{"compound": "TaV3C4", "space_group": "P-6m2", "method": "revPBE", "calculated E_gap [eV]": 0.00}
{"compound": "TiTaAl6", "space_group": "P4/mmm, No. 123", "system": "-1% isotropic strain within the (001) plane", "method": "EAM (force field)", "total energy per atom referenced to zero strain [meV atom⁻¹]": 0.609, "average in-plane normal stress (+ tensile, − compressive) [GPa]": -0.592}
{"compound": "Au3CuBi4", "space_group": "P2/m, No. 10", "method": "PET-MAD-S 1.6 (machine-learned potential)", "polycrystalline shear modulus in the Voigt-Reuss-Hill approximation [GPa]": 18.85, "Young's modulus (Voigt–Reuss–Hill average) [GPa]": 52.34, "Hill-averaged Poisson ratio": 0.389, "polycrystalline longitudinal sound velocity [km/s]": 2.872, "vt (polycrystal) [km/s]": 1.226, "ΘD (elastic) [K]": 141.7}
{"compound": "ZrGe3O8", "space_group": "C222, No. 21", "system": "-3% biaxial strain parallel to (100), zero out-of-plane strain", "method": "DFT (PBEsol)", "calculated minimum vertical band gap [eV]": 3.078}
{"compound": "γ′-Ni4N", "system": "+1% isotropic strain within the (110) plane", "method": "DFT (LDA)", "mean atomic volume [Å³/atom]": 9.7}
{"compound": "ZrSiC2", "space_group": "P63mc, No. 186", "method": "DFT (PBEsol)", "remark": "without LO-TO splitting", "highest phonon wavenumber at q = 0 (without LO–TO splitting) [1/cm]": 821}
{"compound": "TiSnSe4", "space_group": "P3m1, No. 156", "system": "ε_[0001] = +1.5%, uniaxial", "method": "PBE+D3(BJ)", "average transverse strain [%]": -0.166}
{"compound": "Zn3PSb", "space_group": "Pmm2", "system": "-1.2% biaxial strain in the (001) plane", "method": "DFT (PBEsol)", "DOS within ~0.2 eV of EF [states/eV per atom]": 0.183, "average in-plane normal stress (+ tensile, − compressive) [GPa]": -1.250}
{"compound": "InSbSe3", "space_group": "R3m", "system": "at 4 GPa", "method": "DFT (PBEsol)", "(V − V0)/V0 [%]": -5.681}
{"compound": "Cu2S", "space_group": "Pn-3m, No. 224", "method": "DFT (r2SCAN)", "length of lattice vector a [angstrom]": 4.909, "density ρ [g cm⁻³]": 4.467, "mean nearest-neighbour distance [angstrom]": 2.126, "lab value": "Cu2S (rhombic, P21/c): density = 5.6 g/cm³ (288 to 298 K)"}
{"compound": "VNbCN", "space_group": "P3m1, No. 156", "system": "-3% isotropic strain within the (0001) plane", "method": "SCAN", "DOS within ~0.2 eV of EF [states/eV per atom]": 0.431, "average Fermi velocity [10⁵ m/s]": 3.780, "total energy per atom referenced to zero strain [meV atom⁻¹]": 41.54, "average in-plane normal stress (+ tensile, − compressive) [GPa]": -23.88}
{"compound": "Ru2PtNiGe4", "space_group": "Pm, No. 6", "system": "+1.6% isotropic strain within the (001) plane", "method": "MACE-MPA-0+D3(BJ) (machine-learned potential)", "mean atomic volume [Å³/atom]": 15.0}
{"compound": "InGaO3", "space_group": "R32, No. 155", "method": "HSE06@PBE", "calculated E_gap [eV]": 2.90, "lab value": "InGaO3 (β-Ga2O3 type, C2/m): band gap = 3.3 eV (approximate)"}
{"compound": "TaRuCN", "space_group": "P-6, No. 174", "method": "PET-OMat-S (machine-learned potential)", "frequency of the lowest Γ-point optical mode (negative values denote imaginary frequencies) [1/cm]": -89.79}
{"compound": "CdMnGeO4", "space_group": "Imma, No. 74", "system": "-1.2% isotropic strain within the (001) plane", "method": "DFT (PBEsol)", "mean atomic volume [Å³/atom]": 11.8}
{"compound": "CrVO3", "space_group": "R32, No. 155", "method": "MACE-MPA-0 (machine-learned potential)", "K0 [GPa]": 205}